Computed values

Formula  Symmetry  Case  Functional  Result
Hf2BAs  Cmcm  -  DFT (PBEsol)  formation energy -0.79 eV/atom
Sc4Pt3Zn  P4/mmm  +1.6% biaxial strain in the (001) plane  PET-OMat-S (machine-learned potential)  energy relative to the unstrained cell 5.010 meV/atom; mean in-plane stress, positive in tension 2.812 GPa